{"formula": "bare Cu(111)", "case": "ordered monolayer of the alcohol C18H38O (R-OH → RO* + ½ H2, R = octadecyl), 3.64 molecules per nm², 1 per cell", "xc": "BEEF-vdW on rev-vdW-DF2 geometries", "remark": "this kind of calculation missed its lab check; such changes were mostly too negative", "overlayer-induced change in work function ΔW [eV]": -1.38}
{"formula": "reaction [Pt(H2O)4]²⁺ + C2H7NO ⇌ [Pt(C2H7NO)(H2O)2]²⁺ + 2 H2O in aqueous solution", "case": "ligand, in any protonation state: ethanolamine", "xc": "LC-ωPBE-D3(BJ)/SMD//B3LYP-D4 with no outer waters", "remark": "the same calculation in ωB97M-V/SMD missed its lab check; the method's mean absolute error on like measurements is 8.8 log units", "common logarithm of the equilibrium binding constant at 25 °C": 19.9}
{"formula": "Hf0.5Zr0.5O2:(V,N) in the polar Pca2₁ phase, 6.25% cation-site V and 3.12% anion-site N", "case": "stress-free, single Hf15Zr15V2O62N2 special quasirandom structure, collective polarization reversal through the nonpolar tetragonal intermediate", "xc": "PBEsol", "remark": "the same calculation in r2SCAN+rVV10 missed its lab check; real films switch at far lower fields", "intrinsic coercive field for forward switching, from the steepest slope of the energy path [MV/cm]": 11.1, "intrinsic coercive field from the maximum slope of the switching path, backward [MV/cm]": 15.6}
{"formula": "clean silicon (001) surface with a 2×1 reconstruction", "case": "reaction SbH3(g) → SbH2* + H* (dissociative adsorption) at the two atoms of one dimer (bare Ge and bare Ge), 2.36 nm² slab cell", "xc": "r²SCAN+rVV10", "remark": "this method missed its lab check on barriers; a barrierless path may exist", "Ea from the adsorbed state [eV]": 0.66, "transition-state energy relative to the separated reactants [eV]": -0.27, "Ea,rev [eV]": 1.80}
{"formula": "Pt5CdP", "sg": "P4/mmm", "case": "r2SCAN-relaxed structure", "xc": "PBEsol + Boltzmann transport with a constant mean free path", "remark": "not checked against measurements", "orbital magnetoresistance with the field perpendicular to the current (three-axis average, field × mean free path = 100 T nm) [%]": 1.4, "orbital magnetoresistance with the field perpendicular to the current (three-axis average, field × mean free path = 1000 T nm) [%]": 33, "longitudinal orbital magnetoresistance Δρ/ρ at Bℓ = 100 T nm, averaged over three axes [%]": 0.43, "longitudinal orbital magnetoresistance Δρ/ρ at Bℓ = 1000 T nm, averaged over three axes [%]": 13}
{"formula": "cubic Y2O3", "case": "O vacancy, μ_tot(q = 0) = 0 μB, μ_tot(q = -1) = 1 μB", "xc": "HSE06", "total mass-weighted distortion ΔQ (0/-1) [amu^½ Å]": 1.97, "largest single-atom relaxation between charge states 0 and -1 [Å]": 0.10}
{"formula": "the reaction AlH(CH3)2Cl* → Al(CH3)2Cl* + H* on Al-terminated Al3Ti(110)", "xc": "RPBE//rev-vdW-DF2", "remark": "no saddle was found on the path; the top lies below the separated reactants or products", "forward barrier on the proposed reaction coordinate, measured from the adsorbed reactant [eV]": 0.04}
{"formula": "oxidative attack by H2O2 on the Ge–H bond of GeF3-H in water", "case": "with 3 extra water molecules treated explicitly, 1 mol L⁻¹ etchant, oxidation via a multistep mechanism", "xc": "DLPNO-CCSD(T)/CBS//B3LYP-D4 plus ωB97M-V/SMD solvation", "remark": "this method missed its lab check; in ωB97M-V/SMD it lies below a neighboring minimum, so is no barrier from that side", "TS2 free energy referenced to the free reactants (H-transfer step, T = 25 °C) [kJ/mol]": 59.3}
{"formula": "InGaZnO4:Sb (R3m) at a doping concentration of 7.7×10²⁰ cm⁻³ (6.25% of In replaced)", "case": "crystal with separate Ga and Zn layers, neutral dopants in a periodic supercell, undoped r2SCAN lattice parameters, without SOC", "xc": "TASK on r²SCAN geometries", "remark": "not checked against measurements", "theoretical mean energy of the Sb s level in the gap (above the valence band edge) [eV]": 1.76, "theoretical bottom of the Sb s level in the gap (above the valence band edge) [eV]": 1.61, "theoretical top of the Sb s level in the gap (above the valence band edge) [eV]": 1.79, "filling of the Sb s level in the gap [%]": 100, "share on Sb of the Sb s level in the gap [%]": 32}
{"formula": "gaseous SnMe3⁻", "case": "singlet, anion of: trimethyltin", "xc": "ωB97X-D3(BJ)", "Hirshfeld charge on Sn [e]": -0.07, "charge per CH3 ligand (Hirshfeld) [e]": -0.31}
{"formula": "adsorbed Mo(OH)Cl on β-phase Mo2N(001) with a mixed Mo–N termination", "xc": "r²SCAN+rVV10//rev-vdW-DF2", "remark": "the same calculation in rev-vdW-DF2 missed its lab check", "ΔEf [Mo(s), HCl(g), H2O(g), H2(g) reference] [eV]": -2.29}
{"formula": "the aqueous cleavage of the Si-C bond of Si(OSiH3)(OH)2-CH3 (a cluster model of a low-k organosilicate) by acid hydrolysis with H3O⁺", "case": "3 further explicit waters, etchant at 1 mol/L, dissociative path", "xc": "LC-ωPBE-D3(BJ)/SMD//B3LYP-D4", "remark": "this method missed its lab check; probably too high, as the hydronium must stay beside the bond", "Gibbs free energy of the reactant complex relative to the separated reactants at 25 °C [kJ/mol]": 30.3, "Gibbs energy of the first transition state relative to the separated reactants (Si-C breaks and H transfer, 25 °C) [kJ/mol]": 179.6, "ΔG(intermediate) vs. separated reactants (bond broken, site left vacant, 25 °C) [kJ/mol]": 164.6, "Gibbs energy ΔG of the post-reactive complex relative to the reactants at infinite separation (25 °C) [kJ/mol]": -42.1}
{"formula": "SiH3SiH* → SiH3* + SiH* on Ru/Si-terminated RuSi(110) with the CsCl structure", "xc": "harmonic transition-state theory on RPBE//rev-vdW-DF2", "log10 of the site-normalized backward rate constant in s⁻¹ at unit coverages, 300 °C": 7.8}
{"formula": "quartz (SiO2)", "sg": "P3_221", "case": "Cu interstitial, in the q = +1 charge state", "xc": "r²SCAN", "Bader charge of one Si atom 3.3 Å from the defect center [e]": 3.26, "Bader charge of one O atom 3.4 Å from the defect center [e]": -1.63, "Bader charge of one Si atom 3.4 Å from the defect center [e]": 3.26, "Bader charge of one O atom 3.5 Å from the defect center [e]": -1.63}
{"formula": "reaction Ru(CH2CHCHCH2)(PhEt)* → Ru(PhEt)* + CH2CHCHCH2* on Ru(0001) precovered with 7.5 NH per nm²", "case": "1.59 nm² cell, PhEt: ethylbenzene", "xc": "RPBE//rev-vdW-DF2", "remark": "a lower path may have been missed; only an estimate, as no saddle converged", "energy of the activated complex relative to the reactant in the gas phase [eV]": 3.29}
{"formula": "adsorbed CHNCH on Si-terminated tetragonal MoSi2(112)", "xc": "rev-vdW-DF2", "remark": "this method missed its lab check; the surface itself rearranges", "ΔE_form with CH4, NH3 and H2 gases as the energy reference [eV]": 3.29}